First-principles data

| Compound | System | Functional | Remark | Result |
|---|---|---|---|---|
| methylated amorphous SiO2 with 2.8 Si-CH3/nm² and 1.4 OH/nm² (model of SiOCH) | reaction C5HF6O2* + H* → Hhfac at a full inhibitor layer of hexafluoroacetylacetone (enol) (bound by Hhfac + OH* → C5HO2F6* + H2O; 0.7 per nm²), supercell area of 1.45 nm² | optB88-vdW//r2SCAN+rVV10 | r2SCAN+rVV10 missed its lab check on layers' densities and losses; from a constrained structure, not a true saddle; one patch of a glass that a learned potential made; the products lie above the transition state; the saddle may be that of another motion; the slab may have a lower form | activation energy 3.65 eV |
| otherwise clean 2×1-reconstructed Si(001) under an in-plane strain of +1.5% | reaction Cl* + H* → HCl(g) (recombinative desorption) at the two atoms of one dimer (Si-Cl and Si-H), surface supercell of 2.44 nm² | rev-vdW-DF2//r2SCAN+rVV10 | r2SCAN+rVV10 missed its lab check on barriers; a lower path may exist; no saddle was found | activation barrier 2.68 eV; energetic span δE, max(E_j − E_i) with state j after state i, desorption included 2.68 eV |